Calculated properties

[r²SCAN] EuZnSbF, (100) film, about 8 Å thick: calculated energy band gap = 0.26 eV
[r²SCAN] Mn6BGe2 in P-62m: calculated energy band gap = 0.00 eV